First-principles data

The Al–W complex (Al_Hf–W_Hf) in monoclinic hafnium oxide (P2_1/c, monoclinic) (charge 0, spin 1/2, about C1 symmetry, nucleus: Hf with 7 O at 2.03 to 2.31 Å, 3.49 Å from the atom with the most spin) was studied in DFT-HSE06 (remark: hardly checked against measurements for such a metal; the isotropic part lacks core polarization), where its ¹⁷⁷Hf isotropic hyperfine parameter a_iso equals 6.24 MHz and its dipolar ¹⁷⁷Hf hyperfine coupling constant T (A∥ = a_iso + 2T) equals -0.19 MHz.